| crystal | space group | system | method | result |
|---|---|---|---|---|
| In₂Ga₃AsBi₄ | Imm2 | - | DFT-PBEsol | N(E) within ~0.2 eV of EF 0.126 states/eV per atom; arithmetic mean of the Voigt and Reuss shear moduli 17.68 GPa; Young's modulus (Voigt–Reuss–Hill average) 46.57 GPa; polycrystalline Poisson's ratio ν (Hill average) 0.317; longitudinal sound velocity vl (polycrystalline) 3.076 km s⁻¹; aggregate shear-wave velocity VS 1.592 km s⁻¹ |
| HfTa₂CN₂ | Immm | - | LDA (VWN) | N(E) within ~0.2 eV of EF 0.312 states/eV per atom |
| Ba₂Pd₃P | Pmm2 | - | DFT (LDA) | N(E) within ~0.2 eV of EF 0.536 states/eV per atom |
| CuNi2Co3 | P4/mmm | on the lattice of PtNi2Co3 | DFT (LDA) | N(E) within ~0.2 eV of EF 1.375 states/eV per atom; electron spin polarization in an energy window around EF -77.18 %; highest spin magnetic moment among all atomic sites 1.688 μ_B |
| BaAlAgGe₂ | I4̄m2 | on the lattice of BaMgAgGe2 | DFT-PBEsol | N(E) within ~0.2 eV of EF 0.442 states/eV per atom; direction-averaged ωp 3.249 eV; unscreened plasma energy in the basal plane 3.202 eV; unscreened plasma frequency along c 3.342 eV; direction-averaged ρλ 22.41 10⁻¹⁶ Ω m²; ρλ figure of merit for basal-plane transport 23.47 10⁻¹⁶ Ω m² |
| WMoGa | I4mm | - | HSE12s+SOC | N(E) within ~0.2 eV of EF 0.643 states/eV per atom; average Fermi velocity 4.520 10⁵ m/s |
| Y₂Sc₂CSb₂ | I4/mmm | - | OFR2 | N(E) within ~0.2 eV of EF 0.934 states/eV per atom |
| NbCoGa2 | P4/mmm | -2% uniaxial strain along [100] | SCAN+rVV10 | N(E) within ~0.2 eV of EF 0.387 states/eV per atom; average Fermi velocity 4.985 10⁵ m/s; electron spin polarization in an energy window around EF -3.13 %; highest spin magnetic moment among all atomic sites 0.843 μ_B |
| Ag₄Al₃ | Immm | -2% biaxial strain in the (001) plane | DFT-HSE06 | N(E) within ~0.2 eV of EF 0.215 states/eV per atom; strain energy per atom 5.896 meV atom⁻¹; average in-plane stress (σxx + σyy)/2 (tensile > 0) -3.001 GPa |
| NbCoAg | P6₃/mmc | - | DFT-HSE06 | N(E) within ~0.2 eV of EF 0.565 states/eV per atom; electron spin polarization in an energy window around EF -56.14 %; highest spin magnetic moment among all atomic sites 2.196 μ_B |
| Zr₃Pt₂RuZn₃ | P6̄2m | - | HISS | N(E) within ~0.2 eV of EF 0.576 states/eV per atom |
| SrPt₂Zn₃ | P6/mmm | - | DFT-PBEsol | N(E) within ~0.2 eV of EF 0.345 states/eV per atom |
| MoSi2-type Ti₂Pd | I4/mmm | -3% biaxial strain in the (100) plane | MS-B86bl | N(E) within ~0.2 eV of EF 0.646 states/eV per atom; average Fermi velocity 4.081 10⁵ m/s; strain energy per atom 22.20 meV atom⁻¹; average in-plane stress (σxx + σyy)/2 (tensile > 0) -7.067 GPa |
| V₂AlC MAX phase | - | -1.5% biaxial strain in the (11-20) plane | DFT (LDA) | N(E) within ~0.2 eV of EF 0.528 states/eV per atom; strain energy per atom 7.204 meV atom⁻¹; average in-plane stress (σxx + σyy)/2 (tensile > 0) -6.703 GPa |
| Zr₂VAl₃ | R3̄m | -2.4% uniaxial strain along [0001] | DFT-r2SCAN | N(E) within ~0.2 eV of EF 0.752 states/eV per atom; electron spin polarization in an energy window around EF -6.64 %; highest spin magnetic moment among all atomic sites 1.149 μ_B; strain energy per atom 6.659 meV atom⁻¹; uniaxial stress (+ tensile, − compressive) -5.056 GPa |
| La₂RhZnC | P4/mmm | - | DFT-r2SCAN | N(E) within ~0.2 eV of EF 0.620 states/eV per atom; direction-averaged ωp 4.384 eV; unscreened plasma energy in the basal plane 3.979 eV; unscreened plasma frequency along c 5.097 eV; direction-averaged ρλ 13.81 10⁻¹⁶ Ω m²; ρλ figure of merit for basal-plane transport 16.22 10⁻¹⁶ Ω m² |
| AgCu2SbTe4 | I-42m | at 6 GPa | r²SCAN+SOC | N(E) within ~0.2 eV of EF 0.117 states/eV per atom |
| TiVGe | I4/mmm | +1% uniaxial strain along [100], other dimensions held | DFT (LDA) | N(E) within ~0.2 eV of EF 0.607 states/eV per atom |
| TiWAl | I4mm | - | rev-vdW-DF2 | N(E) within ~0.2 eV of EF 1.043 states/eV per atom; average Fermi velocity 2.354 10⁵ m/s |
| Ca2Rh3Ni | R-3m | -2% uniaxial strain along [1-100] | DFT-PBEsol | N(E) within ~0.2 eV of EF 0.897 states/eV per atom; strain energy per atom 3.320 meV atom⁻¹; uniaxial stress (+ tensile, − compressive) -3.250 GPa |
| YPd | Cmcm | -1.2% uniaxial strain along [010] | WC | N(E) within ~0.2 eV of EF 0.671 states/eV per atom; average Fermi velocity 4.765 10⁵ m/s |
| YRuZn | P6̄m2 | - | DFT-r2SCAN | N(E) within ~0.2 eV of EF 0.374 states/eV per atom; average Fermi velocity 5.787 10⁵ m/s; direction-averaged ωp 4.493 eV; unscreened plasma energy in the basal plane 4.555 eV; unscreened plasma frequency along c 4.366 eV; direction-averaged ρλ 16.02 10⁻¹⁶ Ω m² |
| CoNiZnSn | F4̄3m | - | MVS | N(E) within ~0.2 eV of EF 0.460 states/eV per atom; average Fermi velocity 5.005 10⁵ m/s; electron spin polarization in an energy window around EF -30.96 %; highest spin magnetic moment among all atomic sites 1.032 μ_B |
| TaNi | P4/nmm | - | vdW-DF | N(E) within ~0.2 eV of EF 0.580 states/eV per atom; average Fermi velocity 4.306 10⁵ m/s |
| YAgAs | P6̄m2 | on the lattice of YPdAs | TM | N(E) within ~0.2 eV of EF 0.521 states/eV per atom; average Fermi velocity 4.659 10⁵ m/s |
| Mg4IrCu3 | P4/mmm | - | DFT-HSE06 | N(E) within ~0.2 eV of EF 0.320 states/eV per atom |
| YAl₂ | P6/mmm | +2% biaxial strain in the (0001) plane | DFT-HSE06 | N(E) within ~0.2 eV of EF 0.337 states/eV per atom; average Fermi velocity 6.945 10⁵ m/s; average in-plane stress (σxx + σyy)/2 (tensile > 0) 3.695 GPa |
| MoCo | P4/mmm | +2% biaxial strain in the (001) plane | DFT-PBEsol | N(E) within ~0.2 eV of EF 0.777 states/eV per atom; average Fermi velocity 4.434 10⁵ m/s; strain energy per atom 14.04 meV atom⁻¹; average in-plane stress (σxx + σyy)/2 (tensile > 0) 8.855 GPa |
| TaRu₂Ag | I4̄m2 | - | rev-vdW-DF2 | N(E) within ~0.2 eV of EF 1.255 states/eV per atom; average Fermi velocity 2.239 10⁵ m/s |
| La₂Pd₂GeAs | P6̄m2 | at 4 GPa | DFT-r2SCAN | N(E) within ~0.2 eV of EF 0.551 states/eV per atom |
| Mo₃CuAl₂ | P2/m | - | DFT-PBEsol | N(E) within ~0.2 eV of EF 0.526 states/eV per atom; direction-averaged ωp 5.610 eV; direction-averaged ρλ 9.824 10⁻¹⁶ Ω m² |
| SrIrRhO6 | P312 | - | DFT-r2SCAN | N(E) within ~0.2 eV of EF 0.460 states/eV per atom; electron spin polarization in an energy window around EF 78.08 %; elastic constant C11 147.5 GPa; elastic constant C12 197.8 GPa; elastic constant C13 62.94 GPa; elastic constant C33 97.11 GPa |